HgGaAlTe₃Se (P1)
functional: DFT-r2SCAN
hole mass (harmonic mean over directions): 0.306 m_e
highest zone-centre vibration of the computed cell: 342.2 cm⁻¹
energy of mixing from HgGaAlTe4 and HgGaAlSe4 in the I-4 structure: 7.871 meV/atom

ordered Zn₀.₅Cd₀.₅N₂F₂ (C2/m)
functional: PBEsol+D3(BJ)
remark: doubtful
hole mass (harmonic mean over directions): 3.422 m_e

Li₂ZnCl₂Br₂ (Cmmm)
functional: DFT-HSE06
remark: doubtful
hole mass (harmonic mean over directions): 0.847 m_e

Zr₂Ti₂PdPt₃Si₄ (Fmm2)
functional: DFT-PBEsol
hole mass (harmonic mean over directions): 0.651 m_e
shear modulus (Hill average): 68.24 GPa
Young's modulus (Hill average): 180.3 GPa
highest zone-centre vibration of the computed cell: 348.1 cm⁻¹
energy of mixing from ZrTiPt2Si2 and ZrTiPd2Si2 in the P-4m2 structure: 0.286 meV/atom
Poisson's ratio (Hill average): 0.321

Y₄GaN₅ (C2/m)
functional: DFT-PBEsol
hole mass (harmonic mean over directions): 0.453 m_e

Ag₂InBSe₄ (I-4)
functional: r²SCAN+D3(BJ)
hole mass (harmonic mean over directions): 0.665 m_e

SnHfSiGeO₇ (P1)
functional: DFT-PBEsol
hole mass (harmonic mean over directions): 1.885 m_e
shear modulus (Hill average): 55.63 GPa
Young's modulus (Hill average): 141.6 GPa
highest zone-centre vibration of the computed cell: 918.3 cm⁻¹
Poisson's ratio (Hill average): 0.273
longitudinal speed of sound in a polycrystal: 5.510 km/s

ordered Sc₀.₂₅In₀.₂₅Al₀.₅N (P-4m2)
functional: r²SCAN+rVV10
hole mass (harmonic mean over directions): 1.007 m_e

BaSeWO₆ (P3)
functional: DFT-PBEsol
remark: doubtful
hole mass (harmonic mean over directions): 3.866 m_e

KBa₂TlI₆ (R3)
functional: DFT-PBEsol
hole mass (harmonic mean over directions): 3.775 m_e
shear modulus (Hill average): 2.69 GPa
Young's modulus (Hill average): 7.55 GPa
elastic constant C11: 19.01 GPa
elastic constant C12: 14.05 GPa

CaWSe4 (I41/a)
functional: DFT-PBEsol
hole mass (harmonic mean over directions): 0.871 m_e
shear modulus (Hill average): 9.85 GPa
Young's modulus (Hill average): 27.13 GPa
elastic constant C11: 62.52 GPa
elastic constant C12: 30.82 GPa

MgHfO3 (R-3)
functional: DFT-r2SCAN
remark: doubtful
hole mass (harmonic mean over directions): 2.152 m_e

NaLuSb2O6 (R3)
functional: DFT-PBEsol
remark: doubtful: two programs disagree under PBEsol
hole mass (harmonic mean over directions): 1.419 m_e
Young's modulus (Hill average): 98.24 GPa
elastic constant C11: 187.2 GPa
elastic constant C12: 82.90 GPa
elastic constant C13: 34.69 GPa

MgLiCuSnSe₄ (I-4)
functional: PBEsol+D3(BJ)
hole mass (harmonic mean over directions): 0.304 m_e
energy of mixing from MgCu2SnSe4 and MgLi2SnSe4 in the I-4 structure: 6.434 meV/atom

ordered Mg₀.₂₅Cd₀.₇₅Se₀.₂₅Te₀.₇₅ (Pm)
functional: LAK
hole mass (harmonic mean over directions): 0.296 m_e

ordered K₀.₅Na₀.₅InI₀.₅Br₁.₅ (Pm)
functional: TASK
hole mass (harmonic mean over directions): 1.272 m_e

NiNb₂O₆ (nickel niobate) (C2/m)
functional: DFT-PBEsol
remark: doubtful
hole mass (harmonic mean over directions): 1.357 m_e

LiZn₂InO₄ (I-42m)
functional: DFT-PBEsol
hole mass (harmonic mean over directions): 0.615 m_e
shear modulus (Hill average): 31.79 GPa
Young's modulus (Hill average): 86.49 GPa
elastic constant C11: 116.5 GPa
elastic constant C12: 94.26 GPa

Mg2HgSeTe2 (Cm)
functional: DFT-r2SCAN
remark: doubtful
hole mass (harmonic mean over directions): 0.624 m_e

B4PAs2Sb (R3m)
functional: DFT-PBEsol
hole mass (harmonic mean over directions): 0.283 m_e
shear modulus (Hill average): 118.5 GPa
Young's modulus (Hill average): 274.9 GPa
elastic constant C11: 301.3 GPa
elastic constant C12: 55.06 GPa

BaMg₃O₄ (Cmmm)
functional: DFT (LDA)
hole mass (harmonic mean over directions): 1.019 m_e

Lu₄N₂O₃ (C2/m)
functional: DFT-r2SCAN
hole mass (harmonic mean over directions): 2.296 m_e

SrMg₂H₆ (P4/mmm)
functional: DFT-r2SCAN
hole mass (harmonic mean over directions): 0.643 m_e

CsAcTe₂ (P6₃/mmc)
functional: MVS
hole mass (harmonic mean over directions): 0.803 m_e